{"compound": "V4Mn3Mo", "space_group": "Im-3m", "method": "rMS-RPBEl", "remark": "doubtful", "magnetic moment per atom [μB per atom]": 0.1}
{"compound": "MnAl3", "space_group": "P42/mnm", "method": "r2SCAN", "magnetic moment per atom [μB per atom]": 0.2}
{"compound": "MnPtSe4", "space_group": "C2/m", "system": "2D form, 2-layer stack", "method": "TM", "remark": "not the ground state", "magnetic moment per atom [μB per atom]": 0.5}
{"compound": "MnGeO3", "space_group": "C2/c", "system": "(001) surface, 7.7 Å film", "method": "EV93", "remark": "not the ground state", "magnetic moment per atom [μB per atom]": 1.0}
{"compound": "RbGeVCl6(11-20) slab", "space_group": "P312", "system": "9.8 Å slab", "method": "LDA", "magnetic moment per atom [μB per atom]": 0.2}
{"compound": "MnCo4Ge6(001) slab", "space_group": "I-42m", "system": "4.3 Å slab", "method": "HSE06", "magnetic moment per atom [μB per atom]": 0.8}
{"compound": "KH2NiPO5", "space_group": "Pmn21", "method": "r2SCAN", "magnetic moment per atom [μB per atom]": 0.2}
{"compound": "cobalt(0001) slab", "space_group": "P6/mmm", "system": "10.4 Å slab", "method": "r2SCAN", "magnetic moment per atom [μB per atom]": 1.8}
{"compound": "perovskite NaCoF3(001) slab", "system": "10.7 Å slab", "method": "HSE06", "remark": "not the ground state", "magnetic moment per atom [μB per atom]": 0.6}
{"compound": "InMnF3(100) slab", "space_group": "C2/m", "system": "16.2 Å slab", "method": "r2SCAN", "remark": "not the ground state", "magnetic moment per atom [μB per atom]": 1.0}
{"compound": "CrSb3Se6S2", "space_group": "C2/m", "method": "revTPSS", "magnetic moment per atom [μB per atom]": 0.2}
{"compound": "sigma-nickel(II) pyrophosphate", "method": "r2SCAN", "remark": "not the ground state", "magnetic moment per atom [μB per atom]": 0.4}
{"compound": "Pt2Ni3", "space_group": "I4/mmm", "system": "(101) surface, 7.9 Å film", "method": "r2SCAN", "magnetic moment per atom [μB per atom]": 0.6}
{"compound": "CoNiCu3", "space_group": "Imm2", "method": "r2SCAN", "magnetic moment per atom [μB per atom]": 0.5}
{"compound": "Mn2Ge", "system": "(10-10) film, about 14 Å thick, with Fe for the outermost Mn", "method": "BLYP", "magnetic moment per atom [μB per atom]": 1.5}
{"compound": "Mn2Co8Al5In", "space_group": "P2/m", "method": "HSE06", "magnetic moment per atom [μB per atom]": 1.0}